An F atom (in HF, which has no bond to the surface; bonded to H; accepting 2 H bonds from O, donating an H bond to O) of reacted F2 (split into F (on O) and HF (with H from the slab, with no bond to the surface)) on hydroxylated α-Al₂O₃ (0001) facet with bridge-bonded OH at a surface concentration of 15.3/nm² (at a coverage of 0.73/nm²) was studied in r2SCAN+rVV10 (remark: other products may be lower), where its bond length F-H equals 1.01 Å, its shortest hydrogen-bond length from H to its acceptor (accepted from O) equals 1.95 Å, its hydrogen-bond length from H to its acceptor (donated to O) equals 1.40 Å and its height above the adsorbate-free surface's top heavy atom equals 2.1 Å.

An F atom (in HF, which has no bond to the surface; bonded to H; donating an H bond to O) of reacted ClF3 (split into Cl (on Ti), 2 × F (on Ti) and HF (with H from the slab, with no bond to the surface)) on TiN(111) slab capped by a complete O plane in place of the next N plane, with one O–H bond per three capping O atoms (at a coverage of 1.08/nm²) was studied in r2SCAN+rVV10 (remark: an idealized termination; other products may be lower), where its bond length F-H equals 0.93 Å, its hydrogen-bond length from H to its acceptor (donated to O) equals 1.81 Å and its height above the adsorbate-free surface's top heavy atom equals 2.3 Å.